Formula, Symmetry, Case, Method, Remark, Result
XeF2 on the bare AlN(10-10) surface, -, "coverage 1.08 per nm², reacted: split into Xe (on Al) and 2 × F (on Al), 2 Xe-F bonds opened", r2SCAN+rVV10, -, nonlocal dispersion term of the adsorption energy -0.21 eV
gas-phase ion-pair formation e⁻ + Ir(C5Me5)(C2H4)2 → Ir(C2H4)2⁻ + C5Me5⁺ + e⁻, -, -, ωB97M-V//ωB97X-D3(BJ), not checked against measurements, thermochemical threshold energy at 0 K 10.05 eV
diamond cubic Si, Fd-3m, "interstitial Ar, neutral", HSE06 hybrid DFT, -, on-site force constant of Ar (in any direction) 10.7 eV/Å²
fluorinated α-Al2O3(0001) with 10.2 F/nm², -, "reaction Al* + 3 F* + 2 CO(g) → Al vacancy + AlF3(CO)2(g) at a top Al atom (originally bonded to 3 F and 3 O), on a reconstructed surface, cell area 1.37 nm²", HSE06-D3(BJ)//r2SCAN+rVV10, "not checked against measurements; the starting site has a lower form; the surface has many rebuilt forms, and lower ones may exist", overall reaction energy per atom removed 3.47 eV
gaseous AlHCl2, -, name: dichlorohydridoaluminium, ωB97M-V//ωB97X-D3(BJ), -, change in the cation's energy on relaxing from the neutral's geometry -0.62 eV
interstitial Bi atom in OSG (SiCOH) with two methyl groups per three Si atoms, -, E_F = E_g/2 above the VBM, DD-PBE0 on r2SCAN geometries, not checked against measurements; the glass is a bond-switching model, most stable charge state 0.00 e
SiMe2(NMe2)2 adsorbed on a free sheet of graphene, -, "coverage 0.77 per nm², intact", r2SCAN+rVV10, -, shortest nonbonded distance from adsorbate H to surface C 2.80 Å; largest change in Si-N bond length on adsorption 0.020 Å
gas-phase dissociation TeH(SMe) → Te(SMe) + H, -, -, ωB97M-V//ωB97X-D3(BJ), not checked against measurements, bond dissociation energy at 0 K 2.53 eV
clean Cu(111) surface, -, "Ge atom (bonded to 3 Cu of the surface) of reacted GeI4 (split into GeI (on Cu) and 3 × I (on Cu)), adsorbed at an areal density of 1.14/nm²", PBEsol ΔSCF on r2SCAN+rVV10 geometries, "its lab check passed, but had no case like this; a 3p hole stands in for the 3d one; other products may be lower", "core-level Ge 3d5/2 binding energy (from the Fermi level, calibrated to one measured line) 28.95 eV"
pristine (-111) facet of m-HfO2, -, "O atom (in CHO2; bonded to C, and to Hf of the surface; one of 2 alike) of reacted HCOOH (split into CHO2 (on Hf) and H (on O)), adsorbed at an areal density of 0.76/nm²", r2SCAN+rVV10, other products may be lower, bond length O-C 1.26 Å; bond length O-Hf (to the surface) 2.17 Å; height above the adsorbate-free surface's top heavy atom 0.8 Å
gas-phase dissociative ionization e⁻ + Ru(allyl)Cl(CO)2 → RuCl(CO)2 + allyl⁺ + 2 e⁻, -, -, r2SCAN-D4//ωB97X-D3(BJ), not checked against measurements, thermochemical threshold energy at 0 K 10.42 eV
adsorbed COOH on Rh(111) with preadsorbed CH2CHCH2 at 3.0 per nm², -, periodic surface cell of 1.01 square nanometres, rev-vdW-DF2, -, shortest bond from adsorbate O to surface Rh 2.19 Å; shortest bond from adsorbate C to surface Rh 1.96 Å; longest O-C bond length within the adsorbate 1.35 Å; O-H bond length within the adsorbate 0.98 Å
B2 MgAg, Pm-3m, r2SCAN structure, r2SCAN+SOC + Boltzmann transport with a constant mean free path, not checked against measurements, "transverse orbital magnetoresistance Δρ/ρ (averaged over three axes, with field times mean free path at 100 T nm) 0.41 %; transverse orbital magnetoresistance Δρ/ρ (averaged over three axes, with field times mean free path at 1000 T nm) 16 %; longitudinal orbital magnetoresistance Δρ/ρ (averaged over three axes, with field times mean free path at 100 T nm) 0.19 %; longitudinal orbital magnetoresistance Δρ/ρ (averaged over three axes, with field times mean free path at 1000 T nm) 6.8 %"
disordered RuO2 adlayer on Ru(0001) with surface OH coverage of 3.8 per nm² (model of native RuOx on Ru), -, "reaction Ru(tmm)(CO)3 → Ru(tmm)(CO)2* + CO (Ru(tmm)(CO)3 = tricarbonyl(trimethylenemethane)ruthenium) at a full inhibitor layer of butanethiol (bound by BuSH + OH* → C4H9S* + H2O; 3.8 per nm²), less one molecule per cell,, 1.57 nm² periodic slab model", rev-vdW-DF2//r2SCAN+rVV10, not checked against measurements; its electronic state is in doubt; one patch of a glass that a learned potential made; the reference layer relaxed to a lower form, reaction energy (from the separated reactants to the adsorbed products) 0.78 eV; reaction energy (from the separated reactants to the separated products) 2.05 eV
Th segregant at the N-terminated Ir(111)/TiN(111) coincidence interface, -, "areal solute density 1/1.02 nm⁻², commensurate 16:13 surface cells, θ = 13.9°, ε(TiN) = 0.8%, 0.8%", RPBE, "not checked against measurements; an idealized interface, with no sites tried inside the TiN", segregation energy from a substitutional site in bulk Ir (negative if bound) (most stable site) -4.78 eV
interstitial B at the metastable form of the coincidence interface of Si-terminated NiSi2(111) with O-terminated α-quartz SiO2(0001), -, "areal solute density 1/0.88 nm⁻², commensurate 7:4 surface cells, θ = 19.1°, ε(SiO2) = 2.4%, 2.4%", r2SCAN meta-GGA, "not checked against measurements; an idealized interface, with no sites tried inside the SiO2; the partner has distorted; the clean interface may be only metastable; the conductor would break within itself first; the fracture surfaces are metastable; the bare oxygen-rich face may have a lower form", free-surface segregation energy from an interstitial site in bulk NiSi2 (negative if bound) (solute on the NiSi2 fracture surface) -3.61 eV
amorphous InGaZnO4 generated with a cooling rate of 270 K/ps, -, "O atom (of a hydroxyl; neighbours In at 2.15 Å (which has 6 O), In at 2.23 Å (5 O); H at 0.963 Å; 0.96 Å from the defect) at interstitial H (charge -1; as a hydroxyl; nearest metals In at 2.7 Å, In at 2.8 Å, Ga at 3.2 Å, In at 3.5 Å and Zn at 3.5 Å)", LAK ΔSCF on r2SCAN geometries, "a learned potential made the glass; it may ionize in a larger cell; metals trap two of the electrons, and in HSE06 such forms are almost never as stable as charge +1; without the cell's charged background, about 0.2 eV higher per unit of positive charge", core-level O 1s binding-energy shift (relative to its element's mean in the defect-free film) 0.70 eV
Cu_i in amorphous Al3O3N, -, "q = -1, E_F = E_g/2 above the VBM, average of the lowest-energy sites of all cells", PBEsol on r2SCAN geometries, not checked against measurements; a learned potential made the glass, solution energy (against bulk Cu) 3.38 eV; solution energy (against a free Cu atom) -0.70 eV
unimolecular decomposition GeFI⁻ → F + GeI⁻ in vacuum, -, -, ωB97M-V//ωB97X-D3(BJ), not checked against measurements, dissociation energy at 0 K 5.21 eV
amorphous indium gallium zinc oxide with an atomic ratio of In:Ga:Zn = 2:1:3, -, "O atom (bonded to 2 In, 1 Ga and 1 Zn; 2.63 Å from the defect) at interstitial H (charge -1; as H on metal; nearest metals Zn at 1.6 Å, Zn at 1.9 Å, Zn at 2.8 Å, Zn at 3.0 Å and In at 3.1 Å)", r2SCAN meta-GGA, "not checked against measurements; a learned potential made the glass; the structure isn't a minimum in HSE06; usually not the lowest form at this charge; without the cell's charged background, about 0.2 eV higher per unit of positive charge; with the core hole its sign may differ", initial-state O 1s binding-energy shift (relative to its element's mean in the defect-free film) 0.10 eV; initial-state O 1s binding-energy shift (relative to the same atom without the defect) -0.06 eV
bare Ru(0001), -, "reaction [C6H6N]* + Ru(dmbd)(CO)3 → [C6H6N]Ru(dmbd)(CO)2* + CO (Ru(dmbd)(CO)3 = tricarbonyl(2,3-dimethylbutadiene)ruthenium) at a full inhibitor layer of aniline (bound by aniline → C6H6N* + ½ H2; 1.9 per nm²), 1.57 nm² cell", optB88-vdW//r2SCAN+rVV10, not checked against measurements, reaction energy (from the separated reactants to the adsorbed products) -1.75 eV; reaction energy (from the separated reactants to the separated products) 0.20 eV
gaseous Mo(CO)4(PH3), -, name: tetracarbonyl(phosphine)molybdenum, PBE0-D3(BJ)//ωB97X-D3(BJ), not checked against measurements, vertical ionization energy 7.95 eV; adiabatic ionization energy 7.71 eV; vertical electron affinity 1.39 eV; adiabatic electron affinity 1.60 eV; anion vertical detachment energy 1.88 eV
amorphous indium gallium zinc oxide with an atomic ratio of In:Ga:Zn = 1:1:2, -, "O atom (neighbours Ga at 1.82 Å (which has 4 O), In at 2.09 Å (5 O), In at 2.13 Å (5 O); 2.74 Å from the defect) at an O vacancy (charge +2; the missing O was bonded to 1 In and 2 Ga; nearest metals In at 2.2 Å, Ga at 3.0 Å, Ga at 3.0 Å, Zn at 3.1 Å and Ga at 3.4 Å), broadening of 1 eV, energy axis shifted so the ZnO peak matches experiment", r2SCAN with half a core hole, such values missed their lab check; a learned potential made the glass, onset of the O K-edge absorption (where the cross-section reaches 0.25 Mb) 531.27 eV; centroid of the O K-edge absorption (over 528 to 548 eV) 538.62 eV; peak energy of the O K-edge absorption (1st of 3 peaks) 534.5 eV; peak energy of the O K-edge absorption (2nd of 3 peaks) 538.3 eV; peak energy of the O K-edge absorption (3rd of 3 peaks) 541.0 eV
bare W(110), -, "reaction HfCl4 → HfCl3* + Cl* at a full inhibitor layer of butylamine (bound by BuNH2 → C4H10N* + ½ H2; 6.1 per nm²), less one molecule per cell,, 1.48 nm² cell, gas at 10 Pa", transition-state theory on r2SCAN+rVV10, "not checked against measurements; from a constrained structure, not a true saddle; the inhibitors move aside, over an unknown barrier; the top may be a constrained point on the way into the layer; with estimated vibrations", log10 of the prefactor of the reaction from the adsorbed state in s⁻¹ (250 °C) 12.1; log10 of the rate constant of the reaction from the adsorbed state in s⁻¹ (250 °C) -7.6